DFT results

formula & case & theory & remark & initial-state chemical shift of the O 1s binding energy from its mean in the defect-free film [eV] & initial-state O 1s core-level binding energy shift relative to the same atom in the defect-free structure [eV] \\
\hline
non-crystalline InGaZnO4 formed by cooling at 3 kelvin per picosecond & O atom (bonded to 1 In, 1 Ga and 1 Zn; 2.47 Å from the defect) at an O vacancy holding one H (charge -1; as H on metal; the missing O was bonded to 1 In, 1 Ga and 2 Zn; nearest metals Ga at 1.7 Å, Zn at 1.9 Å, In at 2.4 Å, Zn at 2.5 Å and Ga at 3.5 Å) & DFT-r2SCAN & not checked against measurements; a learned potential made the glass; it may ionize in a larger cell; metals trap two of the electrons, and in HSE06 such forms are almost never as stable as charge +1; without the cell's charged background, about 0.2 eV higher per unit of positive charge; with the core hole its sign may differ & 0.36 & 0.06 \\